{"formula": "a single Mo adatom at a close-packed step of V(110)", "xc": "transition-state theory on RPBE with PBEsol's prefactor", "remark": "the same calculation in r2SCAN+rVV10 missed its lab check on barriers; the adatom is metastable, as it's lower once it enters or rearranges the surface; the prefactor is assumed, and may be tenfold off; only a scale, as the barrier is under 3 kT", "exchange rate per path for step descent at 100 °C [s⁻¹]": 1e+11, "exchange rate per path for step descent at 250 °C [s⁻¹]": 2.4e+11, "exchange rate per path for step descent at 400 °C [s⁻¹]": 3.8e+11}
{"formula": "single palladium adatom at a close-packed step of Nb(110)", "xc": "transition-state theory on PBEsol", "remark": "the same calculation in r2SCAN+rVV10 missed its lab check on barriers; the prefactor is assumed, and may be tenfold off", "exchange rate per path for step descent at 25 °C [s⁻¹]": 0.051, "exchange rate per path for step descent at 100 °C [s⁻¹]": 26, "exchange rate per path for step descent at 250 °C [s⁻¹]": 32000, "exchange rate per path for step descent at 400 °C [s⁻¹]": 1.6e+06}
{"formula": "lone Ta adatom on stepped Re(0001) at the B step (triangular microfacet)", "xc": "transition-state theory on r²SCAN+rVV10", "remark": "this method missed its lab check on barriers; the prefactor is assumed, and may be tenfold off", "exchange rate per path for step descent at 25 °C [s⁻¹]": 0.00022, "exchange rate per path for step descent at 100 °C [s⁻¹]": 0.35, "exchange rate per path for step descent at 250 °C [s⁻¹]": 1500, "exchange rate per path for step descent at 400 °C [s⁻¹]": 160000}